Computed values

the reaction Mo(C6H6)* + O* → Mo* + cyclo[CH(O)CHCHCHCHCH]* on Mo(321) / rev-vdW-DF2 (remark: this method puts whole depositions too far uphill) / reaction energy E_rxn, non-interacting separate adsorbates: 1.71 eV
loss of one F atom from adsorbed CoF2 to the Co/Si-terminated CoSi(100) surface, leaving CoF* and F* / RPBE//rev-vdW-DF2 (remark: this method puts whole depositions too far uphill) / reaction energy E_rxn, non-interacting separate adsorbates: -0.57 eV
loss of one H atom from adsorbed CH2NH2 to the Al/Rh-terminated RhAl(110) surface, leaving CH2NH* and H* / RPBE//rev-vdW-DF2 (remark: not checked against measurements) / reaction energy E_rxn, non-interacting separate adsorbates: 0.12 eV
OH-terminated a-MoO3 (4.1 OH/nm²) as a model for molybdenum native oxide, reaction MoCl5 → MoCl4* + Cl* at a full inhibitor layer of 3-hexyne (bound by hexyne + H* → C6H11*; 2.7 per nm²), less one molecule per cell,, supercell area of 1.46 nm² / optB88-vdW//r²SCAN+rVV10 (remark: not checked against measurements; a product has no bond to the surface, and might desorb; one patch of a glass that a learned potential made) / reaction energy with the products still adsorbed, referenced to the separated reactants: -1.78 eV
amorphous hydrogenated silicon carbonitride (a-SiCN:H) containing 21 at.% hydrogen (Si46N32C26H28 model), reaction Si-H + NH3 → Si-NH2 + H2 of one molecule with one Si-H bond, minimum encountered when sampling such bonds / r²SCAN on r²SCAN+rVV10 geometries (remark: the same calculation in r2SCAN+rVV10 missed its lab check on reaction energies; the glass is a bond-switching model; this glass's gap and easiest reactions may be those of defects) / ΔE_rxn (vs. free molecule + empty glass, by-product removed to the gas phase, negative = favourable): -0.71 eV
amorphous SiO2 with 4.1 Si-CH3 per nm², reaction HfCp(NMe2)3 → Hf(C5H5)(NMe2)2* + NMe2* (opening one of the surface's Si-O bonds; HfCp(NMe2)3 = (cyclopentadienyl)tris(dimethylamido)hafnium), 1.45 nm² cell / r²SCAN+rVV10 (remark: not checked against measurements; may include the release of crowding strain; one patch of a glass that a learned potential made; the slab may have a lower form) / reaction energy with the products still adsorbed, referenced to the separated reactants: -0.39 eV
amorphous TiO2 with 4.1 OH per nm², reaction Ru(tmm)(CO)3 → Ru(tmm)(CO)2* + CO (Ru(tmm)(CO)3 = tricarbonyl(trimethylenemethane)ruthenium) at a full inhibitor layer of acetylacetone (enol) (bound by Hacac + OH* → C5H7O2* + H2O; 2.0 per nm²), 1.46 nm² cell / ωB97M-V//r²SCAN+rVV10 (remark: not checked against measurements; one patch of a glass that a learned potential made) / reaction energy with the products still adsorbed, referenced to the separated reactants: 0.20 eV / energy of the separated products relative to the separated reactants: 0.45 eV
scission of surface-bound CCN into surface-bound CN and a carbon adatom on Ru(10-15) / rev-vdW-DF2 (remark: not checked against measurements) / reaction energy E_rxn, non-interacting separate adsorbates: -0.79 eV
Al(C2H5)3Cl + Ti(CH3)Cl2 → Al(C2H5)2Cl + Ti(C2H5)(CH3)Cl2 reaction with all species adsorbed on Al-terminated Al3Ti(110) / r²SCAN+rVV10//rev-vdW-DF2 (remark: this method puts whole depositions too far uphill; may include the slab's own magnetism) / reaction energy E_rxn, non-interacting separate adsorbates: -0.55 eV
reaction Me-amd* + HI* → HMe-amd* + I* on Ir(111), HMe-amd: N,N'-dimethylacetamidine, Me-amd: N,N'-dimethylacetamidinate / r²SCAN+rVV10//rev-vdW-DF2 (remark: not checked against measurements) / reaction energy E_rxn, non-interacting separate adsorbates: -1.85 eV
dissociation of adsorbed CH3I into CH3* and I* on Si-terminated t-WSi2(112) (tetragonal) / r²SCAN+rVV10//rev-vdW-DF2 (remark: not checked against measurements) / reaction energy E_rxn, non-interacting separate adsorbates: -2.40 eV
loss of one H atom from adsorbed CH3CH2CH2C to the Al/Sc-terminated Al3Sc(111) surface, leaving CH3CH2CHC* and H* / optB88-vdW//rev-vdW-DF2 (remark: not checked against measurements) / reaction energy E_rxn, non-interacting separate adsorbates: -0.28 eV